Simulation summary

Within r2SCAN meta-GGA, Y4MgRuZn2 (R-3m) is found to have a 4d orbital population per Y atom (occupied states) of 2.4, a band center ε_4d − EF of occupied Y states of -1.58 eV, a 4d orbital population per Ru atom (occupied states) of 7.6, a band center ε_4d − EF of occupied Ru states of -1.74 eV, a 3d orbital population per Zn atom (occupied states) of 9.9 and a band center ε_3d − EF of occupied Zn states of -7.13 eV.